At the PBE0-D3(BJ)//ωB97X-D3(BJ) level, the gas-phase formation of CoCl(CO)3 and SiH2ClCH2CHCH2 from Co(CH2CHCH2)(CO)3 and SiH2Cl2 via ligand exchange (remark: not checked against measurements; part of the path wasn't followed, so the barrier may be higher) shows a ΔH‡(298 K) relative to separated reactants on the singlet surface of 126.5 kJ/mol.

According to r²SCAN, La3 Pd4 Zn4 (Immm) (r2SCAN structure, axes a < b < c) has a Sharvin conductance per unit area through the (111) plane of 0.488 ×10¹⁵ S/m².

At the ωB97M-V//r2SCAN+rVV10 level, HNMe2 adsorbed on GaN(0001), with NH2 on three in four of the top Ga atoms and NH3 on the rest (coverage 0.95 per nm², intact) (remark: not checked against measurements; the slab has an unscreened polarization field) shows an energy of adsorption, negative when adsorption is favorable of -0.52 eV.

According to CCSD(T)//ωB97X-D3(BJ), the gas-phase ion-pair formation e⁻ + MeSH → SMe⁺ + H⁻ + e⁻ (parent molecule: methanethiol) (remark: not checked against measurements) has a minimum energy thermochemically required for the reaction at 0 K of 12.16 eV.

At the rev-vdW-DF2 level, CCHCHCHC(C)CHC* → CCHC(C)CHCHCC* + H* on Ru(0001) precovered with 3.9 O/nm² (1.02 nm² cell) (remark: this method missed its lab check on clean surfaces' barriers) shows a barrier height from the adsorbed reactant to the transition state of 1.68 eV and a ΔΔE_TS (covered − clean, each vs. gas phase) of 1.20 eV.

At the r2SCAN+rVV10 level, ClF3 on fluorinated wurtzite ZnO(10-10), surface F density 11.9 × 10¹⁴ cm⁻² (coverage 0.75 per nm², reacted: split into F2Cl (on O and Zn) and F (on Zn), 1 Cl-F bond opened) (remark: not checked against measurements; the surface is metastable, as it has a lower form; other products may be lower) shows a reactive adsorption energy relative to the gas-phase molecule (negative = exothermic) of -1.68 eV.

At the r2SCAN+rVV10//rev-vdW-DF2 level, the reaction C2H2* → CHC* + H* on Si-terminated IrSi(011) (axes b < a < c) (remark: not checked against measurements) shows a reaction energy with each species adsorbed separately of 0.43 eV.

According to r2SCAN+rVV10, atomic H adsorbed on bare θ-TaN(0001), ending in Ta (coverage 1.12 per nm²) (remark: the surface is metastable, as it has a lower form) has a minimum H-Ta distance between adsorbate H and surface Ta of 1.99 Å.

According to r2SCAN+rVV10, the reaction [C2H3O2]* + MoCl5 → Cl* + [C2H3O2]MoCl4* at a full inhibitor layer of acetic acid (bound by AcOH → C2H3O2* + ½ H2; 6.7 per nm²), less one molecule per cell, on clean Cu(111) surface (1.48 nm² cell) (remark: not checked against measurements) has an energy change of reaction from isolated reactants to adsorbed products of -2.20 eV.

At the r2SCAN with a full core hole level, an O atom (neighbours Ga at 1.83 Å (which has 4 O), Zn at 2.00 Å (4 O), Ga at 2.07 Å (5 O), Zn at 2.07 Å (5 O)) in non-crystalline In–Ga–Zn oxide with [In]:[Ga]:[Zn] = 1:1:4 (defect-free, quenched sample 2, rearranged to a lower form, 1 eV broadening, energy scale calibrated to ZnO's measured peak) (remark: such values missed their lab check; a learned potential made the glass) shows an onset energy of the oxygen K-edge NEXAFS spectrum at the 0.25 Mb level of 532.71 eV, an O K-edge XAS centroid (528–548 eV) of 538.88 eV, a X-ray absorption peak energy Ep (O K edge, 1st of 2 peaks) of 534.8 eV and an E_peak (O K-edge XAS, 2nd of 2 peaks) of 540.9 eV.

According to rev-vdW-DF2//r2SCAN+rVV10, the reaction SiH3(NiPr2) → SiH2(NiPr2)* + H* (SiH3(NiPr2) = (diisopropylamino)silane) at a full inhibitor layer of (dimethylamino)trimethylsilane (bound by SiMe3(NMe2) → SiC5H14N* + ½ H2; 2.0 per nm²) on bare W(110) (1.48 nm² cell) (remark: not checked against measurements; an unconfirmed saddle; the inhibitors move aside, over an unknown barrier) has an ETS relative to the separated reactants of -1.45 eV.

At the r2SCAN on r2SCAN+rVV10 geometries level, a free-standing (001) slab of polar orthorhombic (Pca21) HfO2 with 6 cation layers (polar axis c, 1×2 cell, with 2 × (OH⁻ added on the positive face and H⁺ added on the negative face), doped with 2 In for Hf and 1 O vacancy per 52 Å² cell, dopants in the outermost cation layer at the polarization's positive face) (remark: not checked against measurements; includes a lasting rearrangement of the host) shows a solution energy (taking up bixbyite In2O3 and giving off monoclinic HfO2) of -0.030 eV per In.

At the scalar-relativistic Hartree-Fock level, an isolated pair of neutral Nb and Bi atoms (lowest electronic state found, relative to the separate atoms) (remark: not checked against measurements; lacks spin-orbit coupling, which matters here) shows an energy relative to the separated atoms at R = 1.8 Å of 14.73 eV, an energy relative to the separated atoms at R = 2 Å of 6.766 eV, an energy relative to the separated atoms at R = 2.2 Å of 2.848 eV and an energy relative to the separated atoms at R = 2.4 Å of 0.861 eV.

At the transition-state theory on rev-vdW-DF2//r2SCAN+rVV10 level, the reaction [C2H3O2]* + Ru(tmm)(CO)3 → [C2H3O2]Ru(tmm)(CO)2* + CO (Ru(tmm)(CO)3 = tricarbonyl(trimethylenemethane)ruthenium) at a full inhibitor layer of acetic acid (bound by AcOH + OH* → C2H3O2* + H2O; 4.1 per nm²) on a-TiO2 slab with 4.1 surface OH per nm² (1.46 nm² cell, gas at 10 Pa) (remark: not checked against measurements; an unconfirmed saddle; one patch of a glass that a learned potential made; with estimated vibrations) shows a decadic logarithm of the rate coefficient in s⁻¹ for reaction out of the adsorbed state at 250 °C of -5.2.

At the r2SCAN on r2SCAN+rVV10 geometries level, 2H-phase WS2 (P63/mmc) with 2% V-for-W substitution (dopant concentration 3.7×10²⁰ cm⁻³) (bulk layered crystal, periodic array of neutral dopants, at the undoped r2SCAN+rVV10 lattice) (remark: not checked against measurements) shows a change in the hole Fermi energy due to spin-orbit coupling (measured down from the valence band edge, rigid-band undoped host, same hole count) of -0.001 eV.

At the B2GP-PLYP-D3(BJ)//ωB97X-D3(BJ) level, the gas-phase dissociative ionization e⁻ + Al(vinyl)Cl2 → Al(vinyl)Cl⁺ + Cl + 2 e⁻ (remark: not checked against measurements) shows a minimum energy thermochemically required for the reaction at 0 K of 12.01 eV.

At the r²SCAN level, sulfur diffusion in bulk face-centered cubic silver (remark: this method missed its lab check) shows an Ea (diffusion, incl. any defect formation) of 1.14 eV.

At the scalar-relativistic r2SCAN level, a two-atom system of uncharged O and Na in free space (lowest electronic state found, spin-unrestricted) shows a ⟨S²⟩ value at R = 0.7 Å of 0.75, a ⟨S²⟩ value at R = 0.8 Å of 0.75, a ⟨S²⟩ value at R = 0.9 Å of 0.75, a ⟨S²⟩ value at R = 1 Å of 0.75, a ⟨S²⟩ value at R = 1.1 Å of 0.75 and a ⟨S²⟩ value at R = 1.2 Å of 0.75.

According to RPBE//rev-vdW-DF2, BH3 adsorbed on Co(0001) (remark: the same calculation in rev-vdW-DF2 missed its lab check) has an Ead (negative = bound) of -1.66 eV.

At the r2SCAN ΔSCF on HSE06 geometries level, an Al atom (bonded to 5 O at 1.75 to 2.07 Å; 2.2 Å from the defect's centre; 2.9 Å into the amorphous Al2O3 from the interface) at an O vacancy (charge +2; 5.2 Å into the amorphous Al2O3 from the interface) in a stack of amorphous Al2O3 on an amorphous InGa3Zn2O8 substrate (remark: atoms' shifts narrowly missed their lab check; one small model of the interface; the frozen core made Al's shifts 12% off in test molecules) shows an Al 2p core-level shift relative to the same atom in the defect-free structure of 0.95 eV.

At the r2SCAN+rVV10 level, iPrOH adsorbed on hydroxylated monoclinic HfO2(-111), with 2.3 terminal OH and 2.3 bridging OH per nm² (coverage 0.76 per nm², intact) (remark: not checked against measurements) shows an energy of adsorption, negative when adsorption is favorable of -1.53 eV.

At the PBE0-D3(BJ)//ωB97X-D3(BJ) level, the gas-phase dissociative ionization e⁻ + TaF5(OMe2) → TaF4(OMe2) + F⁺ + 2 e⁻ (remark: not checked against measurements) shows a minimum energy thermochemically required for the reaction at 0 K of 23.59 eV.

At the scalar-relativistic r2SCAN level, a two-atom system of uncharged Y and Pt in free space (lowest electronic state found, relative to the separate atoms) (remark: not checked against measurements) shows an energy relative to the separated atoms at R = 0.8 Å of 650.7 eV, an energy relative to the separated atoms at R = 0.9 Å of 391.1 eV and an energy relative to the separated atoms at R = 1 Å of 237.2 eV.

According to optB88-vdW//rev-vdW-DF2, adsorbed PF3 on Al/Co-terminated CoAl(110) (remark: the same calculation in rev-vdW-DF2 missed its lab check) has an Ead (negative = bound) of -1.90 eV and a formation energy relative to HF(g), PH3(g) and H2(g) of -3.44 eV.

At the LC-ωPBE-D3(BJ)/SMD//B3LYP-D4 with no outer waters level, the aqueous half-reaction [MoOF5]²⁻ + H⁺ + e⁻ ⇌ [MoF5(OH)]²⁻ (remark: the same calculation in ωB97M-V/SMD missed its lab check; the method's mean absolute error on like measurements is 0.44 V) shows an E°_red (vs. SHE) of -0.15 V.

At the r²SCAN level, slip by 1/2[1-10] on (111) in As1 Ga1 (F-43m) (in the shuffle set, under 2% compressive biaxial strain in the plane) shows a magnitude of the slip vector of 3.928 Å.

According to r2SCAN+rVV10, a wurtzite AlN(0001) film sandwiched between two W(110) electrodes under short-circuit boundary conditions (8 cation planes thick, bcc W strained to fit the film, abrupt single-domain model) (remark: not checked against measurements) has a Pz(mid-film structure) − Pz(layered hexagonal) at zero field of 137.4 μC cm⁻², an electric flux density D at mid-thickness of the film of 139.4 μC cm⁻², an out-of-plane strain at the film center relative to bulk with the same in-plane lattice parameters of 0.2 % and an average out-of-plane polar cation–anion displacement in the bulk of 0.59 Å.

At the HISS level, the point defect Mn(Si) in β-Si3N4 (net spin 4 μB at charge -1 and 5 μB at charge -2) (remark: from an extrapolated curve; such barriers missed their lab check, and real ones can be far lower) shows a classical hole-capture energy barrier from the crossing of the configuration-coordinate curves, initial charge -2 of 1.72 eV.

According to HSE06 ΔSCF on r2SCAN+rVV10 geometries, a C atom (in C2H5S; bonded to 3 H and C) of reacted EtSH (split into C2H5S (on La) and H (on O)) on hydroxylated (0001) surface of hexagonal La2O3 with 10.0 OH groups per nm² (coverage 0.83 per nm²) (remark: its lab check passed, but had no case like this; one of several forms of this termination; the surface is metastable, as it has a lower form; other products may be lower; a little less sure, as it converged slowly) has a binding energy Eb of the carbon 1s level with respect to the vacuum level of the surface without adsorbates (calibrated to one measured line) of 288.84 eV.

At the PW6B95-D3(BJ)//ωB97X-D3(BJ) level, the gas-phase reaction HN(CH3)2 + Si(CH3)(OSiH3)3 → CH4 + Si(OSiH3)3(N(CH3)2) (second reactant: a molecular model of a methyl; surface modeled: a low-k organosilicate) (remark: not checked against measurements) shows a ΔH‡(298 K) relative to separated reactants on the singlet surface of 172.9 kJ/mol.

According to LAK + Landauer transport, W segregated to the Σ11 (113)[1-10] symmetric tilt GB in face-centred cubic Rh (substituting for Rh, 8.35 solute atoms per nm²) (remark: the same calculation in r2SCAN missed its lab check on pure metals' clean boundaries; the solute hardly binds there; the solute's site lies off the boundary plane; may not be converged) has a ΔRA relative to the clean boundary of 0.589 fΩ m², an ASR (area-specific resistance) of 0.775 fΩ m², a ⟨R⟩, average electron reflection probability of 64.9 % and a Landauer conductance per unit cross-sectional area of 0.8369 ×10¹⁵ S/m².

According to DD-PBE0 on HSE06 geometries, the (In(Si) + O(i)) complex in diamond cubic Si (charge 0, spin 1/2, about Cs symmetry, nucleus: Si with 1 O at 1.64 Å and 3 Si at 2.33 to 2.35 Å, 3.18 Å from the atom with the most spin) (remark: the isotropic part lacks core polarization) has an isotropic HFCC of ²⁹Si of -16.0 MHz and an A_dip(²⁹Si) (A∥ = A_iso + 2A_dip) of -1.85 MHz.